{"formula": "V_O + F near the interface of a-SiO2 on a-InGaZnO4 (model 2)", "case": "2.3 Å into the amorphous InGaZnO4 from interface 1", "xc": "r2SCAN", "remark": "one site in one model; the defect moves or rebonds away from this site; an unsure charge correction; a lower structure may be missing; not checked against measurements", "binding energy (positive if bound) relative to interstitial F 7.0 Å into the amorphous InGaZnO4, Fermi level at the VBM of amorphous InGaZnO4 [eV]": 0.10, "binding energy versus interstitial F 7.0 Å into amorphous InGaZnO4, positive if bound, EF at the center of the a-InGaZnO4 band gap [eV]": 0.64, "E_bind (> 0 if bound) relative to interstitial F 7.0 Å into amorphous InGaZnO4, EF at CBM (a-InGaZnO4) [eV]": 0.64}